DFT results

rhombohedral Sr3ZnPtO6 [R-3c] was studied in r2SCAN, where its average linear CTE at 1000 K equals 15.2 ×10⁻⁶ K⁻¹. Within r2SCAN, InAl3N4 [Cm] is found to have an average linear CTE at 200 K of 2.1 ×10⁻⁶ K⁻¹, an average linear CTE at 300 K of 3.6 ×10⁻⁶ K⁻¹, an average linear CTE at 400 K of 4.5 ×10⁻⁶ K⁻¹, an average linear CTE at 500 K of 5.0 ×10⁻⁶ K⁻¹, an average linear CTE at 700 K of 5.6 ×10⁻⁶ K⁻¹ and an average linear CTE at 1000 K of 5.9 ×10⁻⁶ K⁻¹.